Computed values

formula  case  functional  remark  result
(101) face of alpha-cristobalite SiO₂ carrying 4.9 hydroxyls per square nanometre as single silanols  N atom (in C8H26N4Zr; bonded to 2 C and Zr; one of 2 alike) of reacted Zr(NMe2)4 (turned into C8H26N4Zr (with H2 from the slab, on O)), surface coverage 0.61 nm⁻²  r2SCAN+rVV10  other products may be lower  bond length N-C 1.45 Å; bond length N-Zr 2.10 Å; height above the adsorbate-free surface's top heavy atom 2.9 Å
Ru(0001) (clean surface)  N atom (in C4H12N2Si; bonded to 2 C and Si, and to Ru of the surface) of reacted SiH2(NMe2)2 (split into C4H13N2Si (on Ru) and H (on Ru)), surface coverage 0.99 nm⁻²  r2SCAN+rVV10  other products may be lower  bond length N-C 1.47 Å; bond length N-Si 1.82 Å; bond length N-Ru (to the surface) 2.23 Å; height above the adsorbate-free surface's top heavy atom 2.3 Å
hydroxylated m-HfO₂(1̄11) slab with 2.3 singly coordinated and 2.3 bridge-bonded OH groups per nm² of surface  N atom (in C3H8HfN; bonded to 2 C and Hf) of the adsorbed product of the step O-H* + (O)2Hf(NEtMe)2* → (O)3Hf(NEtMe)* + HNEtMe (earlier: Hf(NEtMe)4 binds at O-H and loses NEtMe as HNEtMe, then the grafted group loses NEtMe as HNEtMe to another O-H), surface coverage 0.76 nm⁻²  r2SCAN+rVV10  the product may have lower forms  bond length N-C 1.45 Å; bond length N-Hf 2.04 Å; height above the adsorbate-free surface's top heavy atom 2.5 Å
amorphous Al₂O₃ with 7.2 F atoms/nm²  N atom (bonded to 2 C and Si; one of 2 alike) of intact adsorbed SiH(NMe2)3, surface coverage 0.90 nm⁻²  r2SCAN+rVV10  one small patch, and a learned potential made the glass; the surface is metastable, as it has a lower form  bond length N-C 1.45 Å; bond length N-Si 1.71 Å; height above the adsorbate-free surface's top heavy atom 2.7 Å
TiN(100) (clean surface)  N atom (in C2H6N; bonded to 2 C, and to Ti of the surface) of reacted Sn(NMe2)4 (split into C6H18N3Sn (on Ti) and C2H6N (on Ti)), surface coverage 0.86 nm⁻²  r2SCAN+rVV10  other products may be lower  bond length N-C 1.44 Å; bond length N-Ti (to the surface) 2.00 Å; height above the adsorbate-free surface's top heavy atom 2.1 Å
β-Si3N4(0001) with 6.0 NH2 and 6.0 NH per nm²  N atom (in C7H13HfN2; bonded to 2 C and Hf; accepting an H bond from N) of the adsorbed product of the step N-Hf(C5H5)(NMe2)2* + NH3 → N-Hf(C5H5)(NH2)(NMe2)* + HNMe2 (earlier: HfCp(NMe2)3 binds at N-H and loses NMe2 as HNMe2), coverage 0.67 per nm²  r2SCAN+rVV10  the product may have lower forms  bond length N-C 1.45 Å; bond length N-Hf 2.06 Å; hydrogen-bond length from H to its acceptor (accepted from N) 2.24 Å; height above the adsorbate-free surface's top heavy atom 2.5 Å
4H-SiC  Ti-N pair (Ti_Si–Nᵢ), 4H, q = -1, Cs symmetry  DFT-r2SCAN  -  bond length N-C (at the defect) 1.378 Å; net spin moment 0 μB
amorphous InGaZnO4 with 6.9 OH per nm²  N atom (bonded to 2 C and Ti; accepting an H bond from O; one of 3 alike) of intact adsorbed Ti(NMe2)4, coverage 0.86 per nm²  r2SCAN+rVV10  one small patch, and a learned potential made the glass; the surface is metastable, as it has a lower form  bond length N-C 1.46 Å; bond length N-Ti 1.97 Å; hydrogen-bond length from H to its acceptor (accepted from O) 1.88 Å; height above the adsorbate-free surface's top heavy atom 0.7 Å